Compound & Space group & Case & Functional & Result \\
\hline
CsYHgTe3 & Cmcm & gap: own, wavelength: 2000, thickness: 500 & r2SCAN+rVV10 with independent particles and r2SCAN+rVV10's gap & electronic permittivity by independent particles 7.73 \\
POBr9 & P-1 & - & an independent-particle absorption spectrum (r2SCAN+D4, shifted to HSE06's gap) & electronic permittivity by independent particles 4.30; long-wave birefringence by independent particles 0.655; long-wave refractive index by independent particles 2.07; Abbe number 8.5; theoretical height of the onset of absorption above the band gap 0.68 eV \\
K2SiAs2 & Ibam & - & r2SCAN with independent particles and r2SCAN's gap & electronic permittivity by independent particles 6.44; spread of the onset of absorption between polarisations 0.36 eV \\
Zn2SnSiSb4 & I-4 & - & r2SCAN with independent particles and r2SCAN's gap & electronic permittivity by independent particles 15.89; spread of the onset of absorption between polarisations 0.02 eV \\